Computed values

Crystal	Space group	Method	Remark	Energy of mixing ΔE_mix (reference states: WMoN2 and WCrN2, both in space group R3) [meV/atom]
MoCr2W3N6	R3, #146	PET-OMat-S (machine-learned potential)	doubtful: the cell and its end members may not have kept one structure	4.560